DFT results

TiIrAu (space group C2/m, monoclinic) / r²SCAN / DOS at the Fermi level (SOC included) 0.52 per eV per atom
TiRhAu$_4$ (space group Cm, monoclinic) / r²SCAN / DOS at the Fermi level (SOC included) 0.61 per eV per atom
wurtzite HgSe (space group P63mc) / r2SCAN+rVV10 / DOS at the Fermi level (SOC included) 0.00 per eV per atom
MgPa$_8$S$_{17}$ (space group C2/m, monoclinic) / r²SCAN / DOS at the Fermi level (SOC included) 0.61 per eV per atom
Li$_3$Zn$_2$PtO$_6$ (space group C2/m, monoclinic) / r²SCAN / DOS at the Fermi level (SOC included) 0.54 per eV per atom / cohesive energy with SOC 4.03 eV per atom
CaLa$_5$Ir$_4$ (space group C2/m, monoclinic) / r²SCAN / DOS at the Fermi level (SOC included) 0.46 per eV per atom / cohesive energy with SOC 5.32 eV per atom
Sr$_2$InTeSe$_5$ (space group Cmc2$_1$, orthorhombic) / r2SCAN+rVV10 / DOS at the Fermi level (SOC included) 0.06 per eV per atom
CoIrPt (space group I4mm) / r²SCAN / DOS at the Fermi level (SOC included) 1.05 per eV per atom / cohesive energy with SOC 5.38 eV per atom
Ta$_6$Fe$_5$Rh (space group Immm, orthorhombic) / r²SCAN / DOS at the Fermi level (SOC included) 0.63 per eV per atom / cohesive energy with SOC 6.23 eV per atom
PuS$_2$ (space group P4/nmm, tetragonal) / r²SCAN / DOS at the Fermi level (SOC included) 0.40 per eV per atom
Pr2AuP3 (space group Pnma) / r²SCAN / DOS at the Fermi level (SOC included) 0.09 per eV per atom
BiCo$_2$O$_6$ (space group P-31m, trigonal) / r2SCAN+U / DOS at the Fermi level (SOC included) 0.57 per eV per atom